Calculated properties

compound, theory, remark, thermochemical threshold at 0 K [eV]
reaction GeF(NH2)3(g) + e⁻ → GeF(NH2)2⁺(g) + NH2⁻(g) + e⁻, B2GP-PLYP-D3(BJ)//ωB97X-D3(BJ), not checked against measurements, 10.20
gas-phase dissociative electron attachment e⁻ + SiCl(OEt) → Si(OEt) + Cl⁻, r2SCAN-D4//ωB97X-D3(BJ), not checked against measurements, 1.05
the gas-phase dissociative electron attachment e⁻ + HfH → Hf + H⁻, B2GP-PLYP-D3(BJ)//ωB97X-D3(BJ), not checked against measurements; an atom's spin-orbit lowering may be too small, 2.14
gas-phase dissociative electron attachment e⁻ + Ru(allyl)I(CO)3 → Ru(allyl)(CO)3⁻ + I, B2GP-PLYP-D3(BJ)//ωB97X-D3(BJ), not checked against measurements, 0.19
the gas-phase dissociative electron attachment e⁻ + Ru(allyl)(CO)3 → Ru(CO)3⁻ + allyl, r2SCAN-D4//ωB97X-D3(BJ), not checked against measurements, 0.52
gas-phase dissociative electron attachment e⁻ + Te(NMe2)(OH) → Te(OH)⁻ + NMe2, CCSD(T)//ωB97X-D3(BJ), not checked against measurements, 0.23
"dissociative attachment of a free electron to SnCl2(NH2)2 (gas phase, products SnCl(NH2)2⁻ and Cl)", r2SCAN-D4//ωB97X-D3(BJ), not checked against measurements, 1.05
gas-phase dissociative ionization e⁻ + WOF4(NHMe2) → WF4(NHMe2) + O⁺ + 2 e⁻, PBE0-D3(BJ)//ωB97X-D3(BJ), not checked against measurements, 20.91